- vacuum-separated HfO2 (101) slab containing 8 cation planes and constructed from the non-centrosymmetric orthorhombic structure (space group Pca2_1), polar axis c, at +3% biaxial strain, with 1 × (OH⁻ added on the positive face and H⁺ added on the negative face) per 39 Å² cell: one-shot HSE06 on r²SCAN+rVV10 orbitals and geometries (remark: not checked against measurements; sensitive to the arrangement of H; the k-mesh can miss a band edge) electron affinity (from the bulk band edge, polarization's positive face) 2.34 eV, electron affinity (from the bulk band edge, polarization's negative face) 0.58 eV